Computed values

| formula | symmetry | case | functional | result |
|---|---|---|---|---|
| monoclinic AlTi₂BaO₆ | Cm, #8 | -2% axial strain in the [001] direction | HSE06 | largest local magnetic moment (spin contribution) 0.875 Bohr magnetons |
| cubic NbCsCl₆ | F4̄3m, #216 | - | PET-OMat-S (machine-learned potential) | isotropic aggregate V_P 1.575 km/s; polycrystalline transverse sound velocity 0.695 km/s; elastic Debye temperature θ_D 69.62 K |
| monoclinic WAs₂ | C2/m, #12 | - | GGA-PBEsol | R(589 nm) 47.42 %; refractive index at a wavelength of 589 nm 4.216; extinction coefficient k at 589 nm 2.206; refractive index at a wavelength of 193 nm 1.842; extinction coefficient k at 193 nm 3.065 |
| monoclinic SnGe₂SeTe₂ | Cm, #8 | -0.75% axial strain in the [010] direction | LDA | strain energy 0.344 meV per atom; uniaxial normal stress (compression negative) -0.563 GPa |